DFT results

rVV10 run on NpO2F2 [R-3m, #166] (remark: without LO-TO splitting) finished: ω_max(Γ) = 914 cm-1